DFT-HSE06 gives ordered AlAs<sub>0.5</sub>P<sub>0.5</sub> (P-4m2) a theoretical lowest direct band-gap energy E<sub>dir</sub> of 2.247 eV.